First-principles data

Task: estimate the CHGNet 0.3.0 (machine-learned potential) result for NbMoO$_5$ (space group Amm2) (at 8 GPa).
Answer: volume 13.5 Å³/atom